crystal & space group & method & result & observed \\
\hline
CsBaSb & P$\bar{6}$2m & r²SCAN & density 4.54 g/cm³; energy above competing phases 92 meV/atom; cohesive energy 2.67 eV/atom & - \\
Al$_2$O$_3$ & Pnnm & r²SCAN & shear modulus 56 GPa; Young's modulus 154 GPa & Al2O3 (R-3c): Young's modulus 370 GPa (ceramic, 99.5% dense); Al2O3 (phase not stated): shear modulus 154 GPa (296 K, fiber, 20 um diameter) \\
Ca$_2$PbS$_3$ & P$\bar{3}$m1 & r2SCAN+rVV10 & density 4.41 g/cm³; energy above competing phases 17 meV/atom; cohesive energy 4.66 eV/atom & - \\
NaMoO$_2$ & P6$_3$mc & r2SCAN+U & energy of formation -1.94 eV/atom & - \\